Computed values

Task: estimate the transition-state theory on optB88-vdW//r2SCAN+rVV10 result for the reaction C3H9OSi* + H* → C3H10OSi at a full inhibitor layer of (dimethylamino)trimethylsilane (bound by SiMe3(NMe2) + H* → SiC3H9* + C2H7N; 2.8 per nm²) on Cu2O(100) surface bearing 5.6 bridging OH groups per nm², representing the native oxide of copper (surface cell area 1.43 nm²) (remark: r2SCAN+rVV10 missed its lab check on layers' densities and losses; with estimated vibrations).
Answer: Arrhenius activation energy of desorption of the gaseous product (250 °C) 1.07 eV and log10 of the rate constant of desorption of the gaseous product in s⁻¹ (250 °C) 7.9

Task: estimate the B2GP-PLYP-D3(BJ)//ωB97X-D3(BJ) result for the gas-phase DI channel e⁻ + IrFCl → 2e⁻ + IrF⁺ + Cl (remark: not checked against measurements).
Answer: thermochemical threshold energy at 0 K 13.48 eV

Task: estimate the transition-state theory on r2SCAN+rVV10 result for the etch step (*O)3Si(OH) + HBr(g) → (*O)3SiBr + H2O(g) (HBr replacing OH) on amorphous SiO2 with an OH coverage of 4.1 nm⁻² (Si site with initial Si–O bond lengths of 1.59, 1.61, 1.64 and 1.65 Å, cell area 1.45 nm²) (remark: this method missed its lab check on barriers; a lower path may exist; one patch of a glass that a learned potential made; one site of one small amorphous model; the surface is metastable, as it has a lower form).
Answer: log10 of the rate of crossing the barrier in s⁻¹ (from the gas at 1 Torr, per free site, 25 °C) -15.6, log10 of the rate of crossing the barrier in s⁻¹ (from the gas at 1 Torr, per free site, 250 °C) -7.7, log10 of the rate of crossing the barrier in s⁻¹ (from the gas at 1 Torr, per free site, 600 °C) -3.5, log10 of the rate constant of crossing the barrier in s⁻¹ (from the adsorbed state, 25 °C) -13.1, log10 of the rate constant of crossing the barrier in s⁻¹ (from the adsorbed state, 250 °C) -1.9 and log10 of the rate constant of crossing the barrier in s⁻¹ (from the adsorbed state, 600 °C) 4.1

Task: estimate the harmonic transition-state theory on RPBE//rev-vdW-DF2 result for the reaction ScCp2Cl* → Sc(cyclo[CCHCHCHCH])CpCl* + H* on Al/Sc-terminated Al3Sc(111).
Answer: log10 of the forward rate constant in s⁻¹ (200 °C) 2.3, log10 of the forward rate constant in s⁻¹ (300 °C) 4.0, log10 of the forward rate constant in s⁻¹ (400 °C) 5.3, log10 of the backward rate constant in s⁻¹ (300 °C, per site at unit coverages) 1.6 and log10 of the reaction probability per collision from the gas (300 °C) -12.7